Computed values

crystal  system  method  remark  result
Ga replacing Hf near the interface of an amorphous HfO$_{2}$ layer on amorphous InGaZn$_{4}$O$_{7}$  a-HfO$_{2}$ side, 3.8 Å from interface 1, site with 7 O nearest neighbors  HSE06  one site in one model; includes a wider rearrangement of the stack; its depth differs with its charge; this method missed its lab check  thermodynamic transition level ε(+1/-1) relative to the valence band maximum of amorphous InGaZn$_{4}$O$_{7}$ 1.62 eV; E$_{CBM}$(a-InGaZn$_{4}$O$_{7}$) − ε(+1/-1) 0.85 eV; thermodynamic transition level ε(+1/-1) relative to the valence band maximum of amorphous HfO$_{2}$ 1.43 eV; E$_{CBM}$(a-HfO$_{2}$) − ε(+1/-1) 4.12 eV
near-interfacial H_i defect in an a-Al$_{2}$O$_{3}$/a-InGaZn$_{4}$O$_{7}$ stack  within amorphous Al$_{2}$O$_{3}$, 4.0 Å off interface 1, attached to 1 O in charge state q = +1, to 2 Al in charge state q = -1  HSE06  one site in one model; one charge is only metastable; this method missed its lab check  thermodynamic transition level ε(+1/-1) relative to the valence band maximum of amorphous InGaZn$_{4}$O$_{7}$ 3.75 eV; E$_{CBM}$(a-InGaZn$_{4}$O$_{7}$) − ε(+1/-1) -1.28 eV; thermodynamic transition level ε(+1/-1) relative to the valence band maximum of amorphous Al$_{2}$O$_{3}$ 3.83 eV; E$_{CBM}$(a-Al$_{2}$O$_{3}$) − ε(+1/-1) 1.61 eV